Computed values

Compound  Case  Method  Remark  Result
amorphous 2:1:1 indium-gallium-zinc oxide  O atom (bonded to 1 Ga and 3 Zn; 3.44 Å from the defect) at interstitial H (charge -1; as a hydroxyl; nearest metals Ga at 2.4 Å, In at 2.7 Å, In at 2.9 Å, Zn at 2.9 Å and In at 3.1 Å)  r²SCAN  not checked against measurements; a learned potential made the glass; the structure isn't a minimum in HSE06; it may ionize in a larger cell; metals trap two of the electrons, and in HSE06 such forms are almost never as stable as charge +1; includes a lasting rearrangement of the glass; without the cell's charged background, about 0.2 eV higher per unit of positive charge; with the core hole its sign may differ  initial-state O 1s binding-energy shift (relative to its element's mean in the defect-free film) 0.26 eV; initial-state O 1s binding-energy shift (relative to the same atom without the defect) -0.23 eV
amorphous InZnO_x (In/Zn = 1/1)  O atom (bonded to 2 In and 2 Zn; 3.54 Å from the defect) at an O vacancy (charge +2; the missing O was bonded to 3 In and 2 Zn; nearest metals In at 2.0 Å, In at 2.4 Å, Zn at 2.5 Å, Zn at 2.7 Å and In at 2.7 Å)  r²SCAN  not checked against measurements; a learned potential made the glass; without the cell's charged background, about 0.2 eV higher per unit of positive charge; with the core hole its sign may differ  initial-state O 1s binding-energy shift (relative to its element's mean in the defect-free film) -0.01 eV; initial-state O 1s binding-energy shift (relative to the same atom without the defect) 0.00 eV
amorphous 3:1:1 indium-gallium-zinc oxide  O atom (bonded to 4 In; 3.68 Å from the defect) at interstitial H (charge -1; as a hydroxyl; nearest metals In at 2.7 Å, In at 2.7 Å, In at 2.9 Å, In at 3.0 Å and Ga at 3.0 Å)  r²SCAN  not checked against measurements; a learned potential made the glass; metals trap two of the electrons, and in HSE06 such forms are almost never as stable as charge +1; without the cell's charged background, about 0.2 eV higher per unit of positive charge; with the core hole its sign may differ  initial-state O 1s binding-energy shift (relative to its element's mean in the defect-free film) 0.51 eV; initial-state O 1s binding-energy shift (relative to the same atom without the defect) -0.02 eV
amorphous InGaO_x (In/Ga = 2/1)  O atom (bonded to 2 In and 1 Ga; 3.18 Å from the defect) at an O vacancy holding one H (charge +1; as H on metal; the missing O was bonded to 2 In and 1 Ga; nearest metals In at 2.0 Å, In at 2.1 Å, Ga at 2.8 Å, In at 3.1 Å and Ga at 3.2 Å)  r²SCAN  not checked against measurements; a learned potential made the glass; includes a lasting rearrangement of the glass; without the cell's charged background, about 0.2 eV higher per unit of positive charge; with the core hole its sign may differ  initial-state O 1s binding-energy shift (relative to its element's mean in the defect-free film) -0.58 eV; initial-state O 1s binding-energy shift (relative to the same atom without the defect) -0.07 eV
amorphous In-Ga-Zn oxide (In:Ga:Zn = 3:1:2)  O atom (bonded to 1 In and 3 Zn; 3.60 Å from the defect) at an O vacancy holding one H (charge -1; as H on metal; the missing O was bonded to 2 In and 1 Ga; nearest metals In at 2.0 Å, In at 2.3 Å, Ga at 2.4 Å, Ga at 3.0 Å and Zn at 3.5 Å)  r²SCAN  not checked against measurements; a learned potential made the glass; metals trap two of the electrons, and in HSE06 such forms are almost never as stable as charge +1; without the cell's charged background, about 0.2 eV higher per unit of positive charge; with the core hole its sign may differ  initial-state O 1s binding-energy shift (relative to its element's mean in the defect-free film) -0.01 eV; initial-state O 1s binding-energy shift (relative to the same atom without the defect) 0.00 eV
a-InGaZnO4  O atom (bonded to 2 In, 1 Ga and 1 Zn; 2.40 Å from the defect) at an O vacancy (charge +2; the missing O was bonded to 2 In, 1 Ga and 1 Zn; nearest metals Ga at 2.2 Å, Zn at 2.4 Å, In at 2.4 Å, In at 3.0 Å and Zn at 3.4 Å)  r²SCAN  not checked against measurements; a learned potential made the glass; without the cell's charged background, about 0.2 eV higher per unit of positive charge; with the core hole its sign may differ  initial-state O 1s binding-energy shift (relative to its element's mean in the defect-free film) 0.34 eV; initial-state O 1s binding-energy shift (relative to the same atom without the defect) 0.40 eV
amorphous InZnO_x (In/Zn = 1/2)  O atom (bonded to 1 In and 3 Zn; 3.22 Å from the defect) at interstitial H (charge -1; as a hydroxyl; nearest metals Zn at 2.5 Å, Zn at 2.5 Å, In at 2.5 Å, Zn at 2.6 Å and Zn at 2.8 Å)  r²SCAN  not checked against measurements; a learned potential made the glass; metals trap two of the electrons, and in HSE06 such forms are almost never as stable as charge +1; without the cell's charged background, about 0.2 eV higher per unit of positive charge; with the core hole its sign may differ  initial-state O 1s binding-energy shift (relative to its element's mean in the defect-free film) 0.49 eV; initial-state O 1s binding-energy shift (relative to the same atom without the defect) -0.18 eV
amorphous ZrO2 sandwiched between TiN(001) electrodes with 5.2 additional O atoms/nm²  model's only O atom bonded to two Ti and one Zr in the amorphous ZrO2 in a stack  PBEsol on r²SCAN geometries  atoms' shifts narrowly missed their lab check; one small model of the interface; the shift's zero is unsure by a few tenths of an eV  initial-state O 1s binding-energy shift (relative to the mean line 3 to 5.5 Å from the metal in the amorphous ZrO2) 0.17 eV
amorphous 1:3:6 indium-gallium-zinc oxide  O atom (neighbours Ga at 1.83 Å (which has 4 O), Zn at 1.85 Å (3 O), Zn at 1.94 Å (3 O); 2.5 Å from the defect) at an O vacancy holding one H (charge +1; as H on metal; the missing O was bonded to 2 Ga and 1 Zn; nearest metals Ga at 1.8 Å, Zn at 2.3 Å, Ga at 2.3 Å, Zn at 3.1 Å and Ga at 3.1 Å)  r²SCAN  not checked against measurements; a learned potential made the glass; without the cell's charged background, about 0.2 eV higher per unit of positive charge; with the core hole its sign may differ  initial-state O 1s binding-energy shift (relative to its element's mean in the defect-free film) 0.20 eV; initial-state O 1s binding-energy shift (relative to the same atom without the defect) 0.46 eV
amorphous 4:2:3 indium-gallium-zinc oxide  O atom (bonded to 1 In, 1 Ga and 2 Zn; 2.93 Å from the defect) at an O vacancy (charge +2; the missing O was bonded to 2 In and 1 Ga; nearest metals In at 2.3 Å, In at 2.3 Å, Ga at 2.4 Å, Zn at 2.6 Å and Zn at 3.4 Å)  r²SCAN  not checked against measurements; a learned potential made the glass; without the cell's charged background, about 0.2 eV higher per unit of positive charge; with the core hole its sign may differ  initial-state O 1s binding-energy shift (relative to its element's mean in the defect-free film) 0.33 eV; initial-state O 1s binding-energy shift (relative to the same atom without the defect) 0.10 eV
amorphous 2:1:2 indium-gallium-zinc oxide  O atom (bonded to 1 In, 1 Ga and 2 Zn; 2.51 Å from the defect) at an O vacancy (charge 0; the missing O was bonded to 2 In and 2 Zn; nearest metals Zn at 1.6 Å, Zn at 1.7 Å, In at 1.9 Å, In at 2.6 Å and Ga at 3.4 Å)  r²SCAN  not checked against measurements; a learned potential made the glass; with the core hole its sign may differ  initial-state O 1s binding-energy shift (relative to its element's mean in the defect-free film) 0.45 eV; initial-state O 1s binding-energy shift (relative to the same atom without the defect) 0.09 eV
amorphous 1:2:1 indium-gallium-zinc oxide  O atom (bonded to 2 In and 2 Ga; 3.66 Å from the defect) at an O vacancy holding one H (charge +1; as H on metal; the missing O was bonded to 1 In, 2 Ga and 1 Zn; nearest metals Ga at 1.8 Å, In at 2.0 Å, Ga at 2.5 Å, Zn at 2.6 Å and Ga at 3.7 Å)  r²SCAN  not checked against measurements; a learned potential made the glass; without the cell's charged background, about 0.2 eV higher per unit of positive charge; with the core hole its sign may differ  initial-state O 1s binding-energy shift (relative to its element's mean in the defect-free film) -0.01 eV; initial-state O 1s binding-energy shift (relative to the same atom without the defect) 0.04 eV
amorphous 2:3:1 indium-gallium-zinc oxide  O atom (bonded to 1 In, 2 Ga and 1 Zn; 2.72 Å from the defect) at an O vacancy holding one H (charge -1; as H on metal; the missing O was bonded to 1 In and 2 Ga; nearest metals Ga at 1.6 Å, Ga at 2.2 Å, In at 2.5 Å, Ga at 2.7 Å and Ga at 3.5 Å)  r²SCAN  not checked against measurements; a learned potential made the glass; it may ionize in a larger cell; metals trap two of the electrons, and in HSE06 such forms are almost never as stable as charge +1; without the cell's charged background, about 0.2 eV higher per unit of positive charge; with the core hole its sign may differ  initial-state O 1s binding-energy shift (relative to its element's mean in the defect-free film) 0.46 eV; initial-state O 1s binding-energy shift (relative to the same atom without the defect) 0.05 eV
amorphous Ga-Zn oxide (Ga:Zn = 1:2)  O atom (bonded to 1 Ga and 2 Zn; 2.93 Å from the defect) at interstitial H (charge -1; as H on metal; nearest metals Zn at 1.6 Å, Zn at 1.8 Å, Zn at 2.8 Å, Zn at 3.2 Å and Ga at 3.3 Å)  r²SCAN  not checked against measurements; a learned potential made the glass; usually not the lowest form at this charge; includes a lasting rearrangement of the glass; without the cell's charged background, about 0.2 eV higher per unit of positive charge; with the core hole its sign may differ  initial-state O 1s binding-energy shift (relative to its element's mean in the defect-free film) -0.83 eV; initial-state O 1s binding-energy shift (relative to the same atom without the defect) -0.07 eV
amorphous 2:2:1 indium-gallium-zinc oxide  O atom (bonded to 2 Ga and 2 Zn; 3.25 Å from the defect) at interstitial H (charge +1; as a hydroxyl; nearest metals Ga at 2.4 Å, Zn at 2.6 Å, In at 2.7 Å, Ga at 2.8 Å and In at 2.9 Å)  r²SCAN  not checked against measurements; a learned potential made the glass; without the cell's charged background, about 0.2 eV higher per unit of positive charge; with the core hole its sign may differ  initial-state O 1s binding-energy shift (relative to its element's mean in the defect-free film) 1.14 eV; initial-state O 1s binding-energy shift (relative to the same atom without the defect) -0.02 eV
amorphous InZnO_x (In/Zn = 1/3)  O atom (bonded to 1 In and 4 Zn; 3.57 Å from the defect) at an O vacancy (charge 0; the missing O was bonded to 2 In and 2 Zn; nearest metals Zn at 1.6 Å, Zn at 1.8 Å, In at 1.9 Å, In at 2.8 Å and Zn at 2.9 Å)  r²SCAN  not checked against measurements; a learned potential made the glass; with the core hole its sign may differ  initial-state O 1s binding-energy shift (relative to its element's mean in the defect-free film) -0.12 eV; initial-state O 1s binding-energy shift (relative to the same atom without the defect) -0.07 eV
amorphous 1:1:4 indium-gallium-zinc oxide  O atom (bonded to 1 In and 3 Zn; 3.41 Å from the defect) at interstitial H (charge +1; as a hydroxyl; nearest metals Zn at 2.3 Å, Ga at 2.5 Å, Zn at 2.5 Å, In at 2.6 Å and Zn at 2.9 Å)  r²SCAN  not checked against measurements; a learned potential made the glass; includes a lasting rearrangement of the glass; without the cell's charged background, about 0.2 eV higher per unit of positive charge; with the core hole its sign may differ  initial-state O 1s binding-energy shift (relative to its element's mean in the defect-free film) 0.27 eV; initial-state O 1s binding-energy shift (relative to the same atom without the defect) 0.11 eV
amorphous InZnO_x (In/Zn = 1/5)  O atom (bonded to 4 Zn; 3.96 Å from the defect) at an O vacancy holding one H (charge -1; as H on metal; the missing O was bonded to 4 Zn; nearest metals Zn at 1.8 Å, Zn at 1.9 Å, Zn at 2.2 Å, Zn at 2.8 Å and Zn at 3.4 Å)  r²SCAN  not checked against measurements; a learned potential made the glass; it may ionize in a larger cell; metals trap two of the electrons, and in HSE06 such forms are almost never as stable as charge +1; without the cell's charged background, about 0.2 eV higher per unit of positive charge; with the core hole its sign may differ  initial-state O 1s binding-energy shift (relative to its element's mean in the defect-free film) -0.44 eV; initial-state O 1s binding-energy shift (relative to the same atom without the defect) -0.32 eV
amorphous InGaO_x (In/Ga = 1/5)  O atom (bonded to 3 Ga; 3.18 Å from the defect) at an O vacancy (charge 0; the missing O was bonded to 3 Ga; nearest metals Ga at 1.5 Å, Ga at 1.6 Å, Ga at 2.2 Å, Ga at 3.5 Å and Ga at 3.9 Å)  r²SCAN  not checked against measurements; a learned potential made the glass; with the core hole its sign may differ  initial-state O 1s binding-energy shift (relative to its element's mean in the defect-free film) -0.46 eV; initial-state O 1s binding-energy shift (relative to the same atom without the defect) -0.10 eV
amorphous 1:1:2 indium-gallium-zinc oxide  O atom (bonded to 2 In and 2 Zn; 3.68 Å from the defect) at interstitial H (charge +1; as a hydroxyl; nearest metals Zn at 2.5 Å, Zn at 2.6 Å, In at 2.8 Å, Zn at 2.8 Å and Zn at 2.9 Å)  r²SCAN  not checked against measurements; a learned potential made the glass; without the cell's charged background, about 0.2 eV higher per unit of positive charge; with the core hole its sign may differ  initial-state O 1s binding-energy shift (relative to its element's mean in the defect-free film) 0.00 eV; initial-state O 1s binding-energy shift (relative to the same atom without the defect) 0.18 eV
amorphous InGaO_x (In/Ga = 1/1)  O atom (bonded to 2 In and 1 Ga; 3.63 Å from the defect) at an O vacancy (charge 0; the missing O was bonded to 2 In and 1 Ga; nearest metals Ga at 1.5 Å, In at 1.7 Å, In at 2.7 Å, Ga at 3.1 Å and Ga at 3.2 Å)  r²SCAN  not checked against measurements; a learned potential made the glass; with the core hole its sign may differ  initial-state O 1s binding-energy shift (relative to its element's mean in the defect-free film) 0.27 eV; initial-state O 1s binding-energy shift (relative to the same atom without the defect) 0.01 eV
amorphous GaZnO_x (Ga/Zn = 2/1)  O atom (bonded to 1 Ga and 2 Zn; 3.89 Å from the defect) at interstitial H (charge +1; as a hydroxyl; nearest metals Ga at 2.4 Å, Zn at 2.5 Å, Ga at 2.7 Å, Ga at 2.8 Å and Zn at 2.8 Å)  r²SCAN  not checked against measurements; a learned potential made the glass; without the cell's charged background, about 0.2 eV higher per unit of positive charge; with the core hole its sign may differ  initial-state O 1s binding-energy shift (relative to its element's mean in the defect-free film) -0.08 eV; initial-state O 1s binding-energy shift (relative to the same atom without the defect) 0.09 eV
amorphous In-Zn oxide (In:Zn = 2:1)  O atom (bonded to 2 In and 2 Zn; 3.67 Å from the defect) at interstitial H (charge -1; as H on metal; nearest metals Zn at 1.6 Å, In at 2.1 Å, In at 3.1 Å, In at 3.6 Å and Zn at 3.6 Å)  r²SCAN  not checked against measurements; a learned potential made the glass; usually not the lowest form at this charge; without the cell's charged background, about 0.2 eV higher per unit of positive charge; with the core hole its sign may differ  initial-state O 1s binding-energy shift (relative to its element's mean in the defect-free film) -0.43 eV; initial-state O 1s binding-energy shift (relative to the same atom without the defect) -0.21 eV
amorphous InGaO_x (In/Ga = 1/2)  O atom (of a hydroxyl; neighbours In at 2.17 Å (which has 5 O), In at 2.23 Å (6 O); H at 0.991 Å; 0.99 Å from the defect) at interstitial H (charge -1; as a hydroxyl; nearest metals In at 2.6 Å, In at 2.8 Å, Ga at 2.9 Å, Ga at 3.0 Å and Ga at 3.4 Å)  r²SCAN  not checked against measurements; a learned potential made the glass; metals trap two of the electrons, and in HSE06 such forms are almost never as stable as charge +1; without the cell's charged background, about 0.2 eV higher per unit of positive charge; with the core hole its sign may differ  initial-state O 1s binding-energy shift (relative to its element's mean in the defect-free film) -0.10 eV; initial-state O 1s binding-energy shift (relative to the same atom without the defect) -0.21 eV
amorphous InZnO_x (In/Zn = 5/1)  O atom (bonded to 3 In and 1 Zn; 2.82 Å from the defect) at an O vacancy holding two H (charge +2; as one H on metal and a hydroxyl; the missing O was bonded to 3 In; nearest metals In at 2.1 Å, In at 2.1 Å, In at 2.3 Å, In at 3.4 Å and In at 3.6 Å)  r²SCAN  not checked against measurements; a learned potential made the glass; includes a lasting rearrangement of the glass; without the cell's charged background, about 0.2 eV higher per unit of positive charge; with the core hole its sign may differ  initial-state O 1s binding-energy shift (relative to its element's mean in the defect-free film) 0.10 eV; initial-state O 1s binding-energy shift (relative to the same atom without the defect) 0.13 eV
amorphous 4:1:1 indium-gallium-zinc oxide  O atom (bonded to 3 In and 1 Zn; 2.64 Å from the defect) at interstitial H (charge -1; as H on metal; nearest metals Zn at 1.7 Å, In at 2.3 Å, In at 2.4 Å, In at 2.5 Å and In at 3.0 Å)  r²SCAN  not checked against measurements; a learned potential made the glass; usually not the lowest form at this charge; includes a lasting rearrangement of the glass; without the cell's charged background, about 0.2 eV higher per unit of positive charge; with the core hole its sign may differ  initial-state O 1s binding-energy shift (relative to its element's mean in the defect-free film) 0.35 eV; initial-state O 1s binding-energy shift (relative to the same atom without the defect) 0.22 eV
amorphous In2O3  O atom (bonded to 4 In; 2.54 Å from the defect) at an O vacancy (charge 0; the missing O was bonded to 4 In; nearest metals In at 1.6 Å, In at 1.8 Å, In at 2.2 Å, In at 2.5 Å and In at 3.6 Å)  r²SCAN  not checked against measurements; a learned potential made the glass; with the core hole its sign may differ  initial-state O 1s binding-energy shift (relative to its element's mean in the defect-free film) 0.44 eV; initial-state O 1s binding-energy shift (relative to the same atom without the defect) 0.19 eV